Simulation summary

According to DFT-HSE06, monoclinic Na1 S4 Sn2 Y1 (P2/m, no. 10) has a calculated energy gap of 1.35 eV.